- gaseous Nb(NtBu)Cl2⁻, triplet, anion of: (tert-butylimido)dichloroniobium: ωB97M-V//ωB97X-D3(BJ) (remark: the singlet is spin-contaminated, so the true gap may differ much; a ground state's spin is unsure) electronic energy difference (singlet minus triplet) 0.09 eV
- gas-phase dissociation ZrCl(OMe)⁻ → ZrCl + OCH3⁻: ωB97M-V//ωB97X-D3(BJ) (remark: not checked against measurements; a ground state's spin is unsure) energy change on dissociation at 0 K 4.83 eV
- intermediate of the gas-phase protolysis Pt(CH3)3Cp + HCl → Pt(CH3)2CpCl + CH4, S = 0, reacting bonds present: only the original Pt-C and the newly formed H-C: ωB97X-D3(BJ) Pt-C bond length (bond that breaks during the reaction) 2.45 Å, bond order (Mayer) of the Pt–C bond broken on going from reactants to products 0.39, H-Cl bond length (bond that breaks during the reaction) 2.23 Å, bond order (Mayer) of the H–Cl bond broken on going from reactants to products 0.19, separation of the platinum and chlorine atoms between which the reaction forms a bond 3.34 Å, MBO(Pt–Cl) for the bond formed during the reaction 0.20
- reaction Co(tmeda)Cl* → Co(tmeda)* + Cl* on Al/Co-terminated CoAl(110), tmeda: tetramethylethylenediamine: harmonic transition-state theory on r²SCAN+rVV10//rev-vdW-DF2 (remark: the same calculation in rev-vdW-DF2 missed its lab check on barriers; the energy of spin polarization is rev-vdW-DF2's; the program warned about an electronic state; may be too high, as its change with spin is borrowed; the slab's lower magnetic state isn't used) log10 of the rate constant of the forward reaction in s⁻¹ at 200 °C 11.4, log10 of the rate constant of the forward reaction in s⁻¹ at 300 °C 11.6, log10 of the rate constant of the forward reaction in s⁻¹ at 400 °C 11.8, 300 °C reverse rate constant per site at unit coverages, log10(k/s⁻¹) 5.3
- gaseous BiMe2, name: dimethylbismuth: ωB97X-D3(BJ) center-to-ligand Bi-C separation 2.240 Å, C–Bi–C angle 92 deg
- TiO2/SnO2 superlattice (rutile phase, (001) stacking), 1 and 1 cation planes in turn, stress-free, space group Cmm2, the ideal rutile cell's axes a ≤ b: PBEsol (remark: the same calculation in r2SCAN+rVV10 missed its lab check; undoped rutile TiO2 comes out much too soft) a-axis soft-mode frequency 231 1/cm, frequency of the soft mode polarized along b 231 1/cm, soft-mode wavenumber along c 140 1/cm, soft-mode fraction of the ionic dielectric constant along a 0.33, soft-mode dielectric strength normalised to the sum over all polar phonons (E ∥ b) 0.33, soft-mode fraction of the ionic dielectric tensor component ε_ion,cc 0.43
- atomic H adsorbed on amorphous Si3N4 with 4.3 F and 4.3 NH per nm², coverage 0.86 per nm²: rev-vdW-DF2//r²SCAN+rVV10 (remark: not checked against measurements; one small patch, and a learned potential made the glass; the surface is metastable, as it has a lower form) adsorption energy (negative if bound) -0.82 eV, adsorption energy relative to ½ H2 1.61 eV
- Rh self-diffusion along the coincidence interface of Rh(111) with N-terminated TiN(111), 16:13 supercell match, relative rotation 13.9°, with the strain (-0.4% and -0.4%) applied to TiN: r2SCAN (remark: this method missed its lab check; an idealized interface) activation energy for Rh vacancy migration along [-101] 1.39 eV, activation energy for Rh vacancy migration along [1-21] 1.39 eV, self-interstitial migration barrier along [-101] (Rh) 1.52 eV, self-interstitial migration barrier along [1-21] (Rh) 1.52 eV